DFT results

AgAuCl4 in C2/c, monoclinic by r²SCAN+rVV10 => conduction-band effective mass 1.10 m_0
Ba3O6RhSr in R-3c, rhombohedral by r2SCAN meta-GGA => nearest-neighbour bond length d(Rh–O) 2.06 Å, nearest-neighbour bond length d(Sr–O) 2.47 Å, nearest-neighbour bond length d(Ba–O) 2.73 Å
La2O6Te in P212121, orthorhombic by r²SCAN shifted to the HSE06 gap => refractive index along the a axis at 589 nm 1.94, refractive index along the b axis at 589 nm 1.93, refractive index n in the crystallographic c direction at λ = 589 nm 1.94
Mg4HfAu5 in P4/mmm by r2SCAN meta-GGA => formation energy from the elements -0.59 eV/atom
Cl2F4ReTl2 in C2/m, monoclinic by r²SCAN+rVV10 shifted to the HSE06 gap => lowest photon energy with direct absorption coefficient α_dir ≥ 1 μm⁻¹ 3.74 eV, theoretical onset energy in excess of the band gap Eg 0.41 eV, lowest photon energy with direct absorption coefficient α_dir ≥ 10 μm⁻¹ 5.29 eV, direct-transition absorption coefficient α(589 nm) 0.00 per μm, ideal solar cell efficiency for a 0.5 μm thick absorber with direct absorption only 0.7 %
AcAlNpO6 in P312 by r²SCAN shifted to the HSE06 gap => long-wavelength limit of the optical refractive index n∞ 1.99, clamped-ion dielectric permittivity ε(∞) 3.96, RI at 589 nm 2.04, zero-frequency electronic birefringence Δn(0) 0.088, birefringence at 589 nm 0.099, constringence 28
LiMgRbS2 in I-4m2, tetragonal by r2SCAN meta-GGA => VB1–VB2 splitting 0.21 eV
AsFLaRh in P4/nmm, tetragonal by r2SCAN meta-GGA => As-site Vzz -6.99 ×10²¹ V/m², ηQ(As) 0.00, magnitude of CQ(As) 52.6 MHz, highest As NQR frequency 26.3 MHz, F-site Vzz 1.19 ×10²¹ V/m², ηQ(F) 0.00
AlCaNi2 in Pmmn, orthorhombic by r2SCAN meta-GGA => unscreened Drude plasma energy 3.88 eV, smallest principal Drude plasma energy ħω_p 1.86 eV, ħω of the lowest plasmon 6.05 eV, plasmonic quality factor −ε1/ε2 at 633 nm 0.36, αs (opaque sample) 39 %, daylight transmittance of a 10 nm film 32 %
AlHS in Pnnm, orthorhombic by r²SCAN+rVV10 => nearest-neighbour bond length d(Al–H) 1.57 Å, nearest-neighbour bond length d(Al–S) 2.29 Å
AgCoO8S2 in P-1, triclinic by HSE06 hybrid DFT => highest Co on-site moment magnitude within atom-centered spheres 3.16 Bohr magnetons
Ge5Rh3Y2 in Ibam, orthorhombic by r2SCAN meta-GGA => compression modulus 136 GPa
La6FeAu2 in P21/c by r2SCAN meta-GGA => formation energy from the elements -0.32 eV/atom
BaO6 in C2/c, monoclinic by HSE06 hybrid DFT => theoretical direct gap Eg^dir 1.30 eV
Cs4PoS in P4/mmm, tetragonal by r²SCAN shifted to the HSE06 gap with spin–orbit coupling => long-wavelength limit of the optical refractive index n∞ 1.97, clamped-ion dielectric permittivity ε(∞) 3.88, RI at 589 nm 2.18, zero-frequency electronic birefringence Δn(0) 0.029, birefringence at 589 nm 0.090, lowest photon energy with direct absorption coefficient α_dir ≥ 1 μm⁻¹ 2.24 eV
IrNi4Ti in F-43m, cubic by r2SCAN meta-GGA => unscreened Drude plasma energy 2.88 eV, ħω of the lowest plasmon 9.31 eV, αs (opaque sample) 34 %, daylight transmittance of a 10 nm film 13 %, average interband dielectric loss factor ε″ over the 800–2500 nm band 72
C2CsO6Y in C2/c, monoclinic by r2SCAN meta-GGA => VB1–VB2 splitting 0.18 eV
La2PtAgGe4 in Amm2 by r2SCAN meta-GGA => lanthanum 5d occupation number per atom 2.1, normalized first moment of the occupied La 5d projected density of states about EF -2.59 eV, lanthanum 4f occupation number per atom 0.2, normalized first moment of the occupied La 4f projected density of states about EF -1.75 eV, platinum 5d occupation number per atom 8.9, normalized first moment of the occupied Pt 5d projected density of states about EF -4.14 eV
Y2MgRhO6 in R3 by r2SCAN meta-GGA => conduction-band effective mass 5.80 m_0
Au3GaSr2Zn4 in P-4m2, tetragonal by r2SCAN meta-GGA => theoretical SOC-corrected band gap 0.00 eV
LaSc4Al5 in P4/mmm by r2SCAN meta-GGA => optical dielectric constant (real part, 633 nm) -2.5, imaginary part of the dielectric function at 633 nm 27
GeSY in I4/mmm, tetragonal by r2SCAN meta-GGA => interband ε2 at 0.5 eV 4.0, interband ε2 at 0.75 eV 7.7, interband ε2 at 1 eV 3.6, interband ε2 at 1.25 eV 8.9, interband ε2 at 1.5 eV 15, interband ε2 at 2 eV 3.8
Co3Ni12Rh in P4/mmm, tetragonal by r2SCAN meta-GGA => (ρλ)_max (worst transport axis) 8.03 ×10⁻¹⁶ Ω m², spin polarization P of the electric current 47 %
BaPZr in P4/nmm, tetragonal by r²SCAN+rVV10 => magnitude of CQ(Zr) 7.21 MHz, highest Zr NQR frequency 2.16 MHz, P-site Vzz 0.88 ×10²¹ V/m², ηQ(P) 0.00